Simulation summary

Formula & Space group & Case & Functional & Remark & Result \\
\hline
lone Pd adatom on an octahedrally coordinated (1T) ZrS₂ monolayer & - & - & r²SCAN+rVV10 & this method missed its lab check on barriers & hopping barrier along the easiest diffusion direction 0.764 eV \\
CH₂CHCHCH₂/Rh(100) & - & - & rev-vdW-DF2 & - & ΔE_ZPE,ads 0.02 eV; net Bader charge of the adsorbate -0.15 e; adsorption-induced work function shift Δφ for a surface area of 1.16 nm² per adsorbate -0.58 eV; wavenumber of the stiffest harmonic adsorbate mode 3043 cm^-1 \\
2×1-reconstructed Si(001) with all other surface sites terminated by H & - & reaction GeCl3* + H* → GeCl2* + HCl(g) (elimination from an adsorbed fragment; the group's Cl leaves with the other site's H) at the two atoms of one dimer (Si-GeCl3 and Si-H), simulation box cross-sectional area: 2.36 nm2 & r²SCAN+rVV10 & not checked against measurements; the path's product lies well above the lowest & reaction energy to the separated products 3.15 eV; reaction energy to the adsorbed products, before desorption 2.82 eV; volatile by-product desorption energy 0.34 eV \\
N substituting for O near the SiO₂/Al₀.₂₅Ga₀.₇₅N interfaces on both polar faces & - & interface 2 between Al₀.₂₅Ga₀.₇₅N (N face, (000-1)) and amorphous SiO₂, 1.2 Å into the SiO₂, 2 Si nearest neighbours & HSE06 hybrid DFT & one site in one model; a metastable level; this method missed its lab check & thermodynamic charge transition level ε(0/-1) referenced to the Al₀.₂₅Ga₀.₇₅N valence band maximum 1.84 eV; (0/-1) charge transition level below the CBM of Al₀.₂₅Ga₀.₇₅N 1.88 eV; (0/-1) charge transition level above the VBM of amorphous SiO₂ 2.70 eV; trap level (0/-1) below EC of a-SiO₂ 4.77 eV \\
cubic GaP & - & gold substituting for gallium, charge +1, spin 3/2, about Td symmetry, nucleus: Ga with 4 P at 2.36 Å, 6.67 Å from the atom with the most spin, mean of 12 alike & PBEsol on HSE06 geometries & the ground state is unsure; a mean over unlike nuclei or directions; not a gapped ground state in this method; the isotropic part lacks core polarization & isotropic hyperfine parameter a(⁶⁹Ga) -2.92 MHz; ⁶⁹Ga anisotropic hyperfine parameter b (A∥ = a + 2b) -0.10 MHz \\
HfO₂:Gd (Pca2₁, 6.25% cation-site substitution, 1.56% of O sites vacant for charge balance) & - & epitaxially strained to the (001) plane of the polar phase at -1% biaxial strain, in its own lowest-energy orientation, single Hf₃₀Gd₂O₆₃ SQS & HSE06 on r²SCAN+rVV10 geometries & not checked against measurements & energy above the polar Pca2_1 film 0.0 meV per formula unit \\
monoclinic HfO2 & P21/c & C on O's site next to a vacancy of O, on the O site with 4 Hf neighbours at a mean 2.20 Å and the O site with 4 Hf neighbours at a mean 2.20 Å, net spin 1 μB at charge -1 and 0 μB at charge -2, in a metastable form at charge -1 & HSE06 hybrid DFT & the host also self-traps holes; such energies were too low in their lab check & vertical emission energy for radiative hole capture at charge state -2 3.47 eV; vertical photoionisation energy for hole release from charge state -1 5.25 eV \\
InGaZnO₄ quenched into the amorphous state at 3 K ps⁻¹ & - & In atom (bonded to 6 O; 3.40 Å from the defect) at an O vacancy with one H 4.4 Å away (charge +1; as H on metal; the missing O was bonded to 2 Ga and 1 Zn; the metals nearest to the vacant site are Ga at 1.8 Å, Ga at 2.0 Å, Zn at 2.7 Å, Zn at 2.9 Å and Zn at 3.2 Å) & r2SCAN meta-GGA & such values missed their lab check, which had only other elements; a learned potential made the glass & quadrupole coupling constant C_Q of ¹¹⁵In -136 MHz; quadrupolar asymmetry parameter ηQ 0.72 \\
8-formula-unit perovskite SrZrO₃ cell containing 2 Sc in place of Zr and 1 vacant O site & - & lowest-energy configuration found, zero stress, space group Pm & r²SCAN+rVV10 & not checked against measurements & O-projected weight of the valence band edge 0.95; Sc-projected weight of the conduction band edge 0.35; Sr-projected weight of the conduction band edge 0.32; O-projected weight of the conduction band edge 0.30 \\
free-standing wurtzite (P6_3mc) GaN(10-10) slab with 6 cation layers & - & p(2×1) cell, clean slab & r²SCAN+rVV10 & not checked against measurements & surface energy γ (mean of both faces) 2.10 J/m^2; total energy with respect to the bulk wurtzite structure (space group P63mc) 360.1 meV per cation; abs(E_vac(top face) − E_vac(bottom face)) 0.00 eV \\
zinc-blende GaAs & - & beryllium substituting for gallium paired with silicon substituting for gallium, charge 0, Cs symmetry, local vibrational mode: the 3rd highest of 6 & HSE06 at r²SCAN's lattice & - & harmonic vibrational frequency (64-site supercell, single k-point) 436 cm^-1 \\
BiSbTe₃ & P2/m, monoclinic & ruthenium substituting for antimony, ordered compound, μi set to the pure elements & HSE06 hybrid DFT & an unsure finite-size correction; a hybrid suits this metal reservoir poorly; not checked against measurements & formation energy with the Fermi level at midgap 0.13 eV; ground-state defect charge for EF − EV = Eg/2 -1 e; formation energy E_f of the defect with charge 0 for a Fermi level at the top of the valence band 0.38 eV; formation energy E_f of the defect with charge -1 for a Fermi level at the top of the valence band 0.45 eV \\
an N vacancy with added F near the interface of Si3N4 on Si(001) & - & 3.7 Å into the amorphous Si3N4 from interface 1 & r2SCAN meta-GGA & one site in one model; not checked against measurements & ΔE_pass (molecular F₂ reference, EF at Si midgap, negative if exothermic) -4.43 eV; defect passivation energy with HF as the reactant and 1/2 H₂ as the byproduct (Fermi energy at the center of the silicon bandgap, negative if exothermic) -1.61 eV \\
N on O's site with added F near the interface of amorphous SiO2 on amorphous InGaZnO4 (model 2) & - & 3.5 Å into the amorphous InGaZnO4 from interface 1 & HSE06 hybrid DFT & one site in one model; its depth differs with its charge; not checked against measurements & energy to release F to an interstitial site 7.0 Å into amorphous InGaZnO₄, Fermi level at the CBM of amorphous InGaZnO₄ 0.23 eV \\
layered hexagonal (held flat) AlN with Y on 8.33% of the cation sites & - & clamped to the wurtzite phase's (0001) plane at +1% biaxial strain, one quasi-random Al44Y4N48 cell & DFT (PBEsol) & not checked against measurements & cell length a 3.206 angstrom; lattice constant c 4.450 angstrom \\
Hf₀.₅Zr₀.₅O₂:Mg (Pca2₁, 6.25% cation-site substitution, 3.12% of O sites vacant for charge balance) & - & (001) layer under equibiaxial strain of 0%, one Hf₁₅Zr₁₅Mg₂O₆₂ special quasi-random cell, domain-wall-free switching through Pbcm with oxygen displaced across the cation layers & DFT (PBEsol) & not checked against measurements & polarization reversal barrier 158.7 meV per formula unit; ΔE between final and initial polarization states, E_final − E_initial, with dopants kept on their original sites 17.1 meV per formula unit; Ps = ΔP/2 along the c axis 68.9 μC cm⁻² \\
a Si vacancy near the interface of SiO2 on Si0.75Ge0.25(001) strained to Si & - & 5.0 Å into the Si0.75Ge0.25 from interface 1, at a site bonded to 1 Ge + 3 Si, Fermi level at the VBM of Si0.75Ge0.25, against Si & HISS & one site in one model; not converged with the cell's size; not checked against measurements & formation energy, charge state +1 3.75 eV; formation energy, charge state -1 4.52 eV \\
two-layer MoSSe stack with atomic planes S, Mo, Se, Se, Mo, S from bottom to top, under interlayer sliding from AbA BcB into AbA CaC stacking & - & εxx = εyy = -2%, atomic planes listed from the bottom, A/B/C for anions and a/b/c for cations & optB86b-vdW & not checked against measurements; sensitive to the choice of valence shells & interlayer binding energy Eb 24.96 meV/Å^2; interlayer slip barrier 13.17 meV per unit cell; interlayer sliding barrier per unit area 1.523 meV/Å^2; max. interlayer shear stress 422 MPa \\
wurtzite-structure ZnO(10-10) fluorinated with 11.9 F/nm² & - & etch step HF(g) → F (on 3 Zn) + H (on 1 O), with the surface's O-Zn parted (HF splitting its H-F bond, starting over Zn and O), simulation box with 1.34 nm² in-plane area & HSE06-D3(BJ)//r²SCAN+rVV10 & the saddle covers only a later part of the step; the surface is metastable, as it has a lower form & computed band gap of the thin slab at the transition state, including surface states 2.96 eV \\
amorphous HfO2 on amorphous In3GaZn2O8 & - & Hf atom (bonded to 6 O at 1.98 to 2.28 Å; 3.0 Å from the defect's centre; 1.7 Å into the amorphous HfO2 from the interface) at N on O's site with added H (charge +6; 1.2 Å into the amorphous In3GaZn2O8 from the interface) in a stack & HSE06 ΔSCF & atoms' shifts narrowly missed their lab check; one small model of the interface; includes a wider rearrangement of the stack; atoms move off their sites; the frozen core made Hf's shifts 21% too large in test molecules & EB(Hf 4f, with defect) − EB(Hf 4f, same atom without defect) 1.51 eV \\
non-crystalline In-Zn oxide of metal composition In:Zn = 1:5 & - & O atom (neighbours Zn at 1.84 Å (which has 3 O), Zn at 1.96 Å (4 O), Zn at 1.99 Å (3 O), Zn at 2.03 Å (4 O); 1.88 Å from the defect) at an O vacancy (charge 0; the missing O was bonded to 1 In and 4 Zn; nearest metals Zn at 1.7 Å, Zn at 1.7 Å, In at 2.3 Å, Zn at 2.3 Å and Zn at 2.4 Å), smeared by 1 eV, energy axis anchored to the peak position measured for ZnO & r²SCAN with half a core hole & such values missed their lab check; a learned potential made the glass; it may ionize in a larger cell & oxygen K-edge photoabsorption onset (defined by σ reaching 0.25 Mb) 531.12 eV; O K-edge XAS centroid (528–548 eV) 539.04 eV; location of the 1st of 4 maxima in the O K-edge absorption cross-section 532.3 eV; O K-edge XAS peak position (peak 2 of 4) 535.5 eV; photon energy at the 3rd of 4 O K-edge absorption maxima 537.5 eV; O K-edge XANES peak energy (peak 4 of 4) 544.0 eV \\
Si₃N₄/Al₀.₂₅Ga₀.₇₅N (polar faces) & - & N atom (bonded to 1 Si at 1.78 Å, 1 Al at 1.92 Å and 2 Ga at 1.99 to 2.07 Å; 0.0 Å from the defect's centre; 0.6 Å into the Al0.25Ga0.75N from the interface at the N face (000-1) of Al0.25Ga0.75N) at an N dangling bond (backed by two Ga and one Al) (charge +1; 0.6 Å into the Al0.25Ga0.75N from the interface at the N face (000-1) of Al0.25Ga0.75N) in a stack & HSE06 hybrid DFT & one small model of the interface; the defect has rebonded away from its first site & net charge on N from ground-state IAO population analysis -0.95 e \\
aqueous conversion of [Ce(NO3)(H2O)7]²⁺ (capped square antiprismatic, doublet, ligand bound by 2 O) to [Ce(NO3)(H2O)8]²⁺ (capped square antiprismatic, doublet, ligand bound by 1 O) & - & balanced by liquid water; ligand, in any protonation state: nitrate & LC-ωPBE-D3(BJ)/SMD//B3LYP-D4 with no outer waters & not checked against measurements & standard Gibbs energy change (ΔG°, 25 °C) 17.1 kJ mol⁻¹ \\
Al(CH3CH(CH2)CH3)3 adsorbed on Al-terminated θ-CuAl2(001) precovered with 1.6 dmap per nm² & - & 1.83 nm² cell, dmap: 1-dimethylamino-2-propoxide & rev-vdW-DF2 & the layer rearranges into a higher form than its reference, and a lower one may exist; an adsorbed state may be short-lived; it may split as it lands & nearest-neighbour distance from adsorbate Al to surface Al 2.79 angstrom \\
detachment of CH₂CHCH₂ from surface-bound Co(CH₂CHCH₂), with both CH₂CHCH₂ and Co staying adsorbed, on Co/Si-terminated CoSi₂(110) & - & - & harmonic transition-state theory on optB88-vdW//rev-vdW-DF2 & the same calculation in rev-vdW-DF2 missed its lab check on barriers & log10 kf(200 °C) in s⁻¹ 7.2; log10 kf(300 °C) in s⁻¹ 8.2; log10 kf(400 °C) in s⁻¹ 9.0; log10 of the reverse reaction rate per site in s⁻¹ at unit coverages and 300 °C 5.2 \\
bixbyite In2O3 & Ia-3 & Mg on In's site next to Zr on In's site, charge +1, spin 1/2, on the In site with 6 O at a mean 2.18 Å and the In site with 6 O at a mean 2.19 Å, about C1 symmetry, nucleus: O with 1 Mg at 2.19 Å and 2 In at 2.19 to 2.29 Å, with the most spin & HSE06 hybrid DFT & - & principal component of A(¹⁷O) with the smallest absolute value 72.4 MHz; ¹⁷O principal hyperfine coupling constant (middle by magnitude) 74.1 MHz; ¹⁷O A-tensor eigenvalue of largest magnitude -277 MHz; core-polarisation term of the isotropic ¹⁷O HFCC 101 MHz \\
a 5-atom Nb cluster on bare ZrN(100) & - & lowest form found, unreacted with the surface & RPBE & the same calculation in r2SCAN+rVV10 missed its lab check; the program warned about an electronic state & binding energy of one atom to the rest of the adsorbed cluster, relative to an isolated adatom (positive if bound) 1.22 eV \\
4-atom bismuth nucleus on the surface of monolayer WS₂ & - & before reaction with the surface & r²SCAN+rVV10 & this method missed its lab check & heaped or upright minus flat-lying energy difference -1.57 eV \\
excess carbon atom in a-Ta₃₆Si₁₄N₅₀ & - & averaged over structural models, ZPE neglected & PBEsol on rescaled r²SCAN geometries & not checked against measurements; a cell of the glass isn't fully settled; a most stable site has a host atom moved to another place, and a lower one may have been missed; a learned potential made the glass & solution energy per atom at the lowest-energy site, referenced to diamond 0.03 eV \\
TaN & P-6m2, hexagonal & WC-type phase, stretched in the [2-1-13] direction under uniaxial stress conditions & r2SCAN meta-GGA & past the first instability in r2SCAN & minimum acoustic wave modulus ρv_min² (15% strain in tension) -91.2 GPa \\
the reaction CH3OH* → CH3* + OH* on Ru(10-15) precovered with 1.8 PhEt per nm² & - & 1.69 nm² cell, PhEt: ethylbenzene & r²SCAN+rVV10//rev-vdW-DF2 & the same calculation in rev-vdW-DF2 missed its lab check on clean surfaces' barriers; only an estimate, as no saddle converged & intrinsic activation energy of the surface step, from the adsorbed reactant 1.65 eV; reverse activation energy relative to the separately adsorbed products 3.19 eV; transition-state energy referenced to the vapor-phase reactant 0.87 eV \\
AbC BcA-stacked SnSSe/SnSe₂ heterobilayer with SnSSe on top, ordered S-Sn-Se from the bottom & - & stacking written from the bottom layer up, anion sites capitalized, lattice mismatch fully accommodated by strain & HSE06-D3(BJ) on r²SCAN+rVV10 geometries & not checked against measurements & Δφ (electrostatic potential in vacuum, above minus below) 293.5 mV \\